Simulation summary

[r2SCAN] In2SiO (space group #43) (remark: doubtful: the average over energy may be far from the value at the Fermi level itself, and can even change the other way): density of states within about 0.4 eV of the Fermi level = 0.125 states/eV per atom
[mBEEF] Ga7N3As4 (space group #146), phosphorus at the nitrogen position, site fraction 1/6 (remark: doubtful: it includes the strain energy of another functional's geometry): substitution energy = -0.41 eV
[r2SCAN] Ni2ScGe3 (space group #139): lattice constant a = 3.940 Å, lattice constant c = 23.93 Å, density = 6.801 g/cm³, mean distance to the nearest neighbour = 2.405 Å, shortest distance between two atoms = 2.275 Å
[r²SCAN+D3(BJ)] InZr2 (space group #194), neutral hydrogen interstitial, Zr-rich environment, 36 atoms per supercell (remark: doubtful: it includes the strain energy of another functional's geometry): defect formation energy = -0.47 eV
[PET-OMat-S (machine-learned potential)] Ag5Al3 (space group C2/m), (100) surface, 9.2 Å film: surface energy = 0.70 J/m2
[PBEsol] Fe2UCSi (space group #63): theoretical band gap = 0.00 eV
[r2SCAN] CrRh2Se4 (space group P-1), neutral Rh vacancy, 28-atom cell: density of states within about 0.4 eV of the Fermi level = 0.273 states/eV per atom, spin polarisation near the Fermi level = 0.29 %, net spin moment of the cell = 0.355 μB, largest spin moment on one atom = 3.165 μB
[PBEsol] W2CuYO8 (space group #13), lead at the copper position, site fraction 1/4: theoretical widest gap near the Fermi level = 1.013 eV, theoretical gap between filled and empty levels = 0.000 eV
[HSE06] (110) Fr2Se3 surface (space group #36), film 13.0 angstroms in thickness: theoretical smallest direct gap = 2.039 eV
[HSE06] (100) orthorhombic perovskite FeNaF3 surface, film 8.5 angstroms in thickness: largest spin moment on one atom = 3.593 μB
[PBEsol] (100) Ag3Au2Mg2 surface (space group #12), film 8.8 angstroms in thickness: density of states within about 0.2 eV of the Fermi level = 0.311 states/eV per atom
[HSE06] Zr3As2, thin film exposing the (001) face, thickness ≈ 10 Å, Ti substituted for the outermost Zr (remark: doubtful): work function = 3.78 eV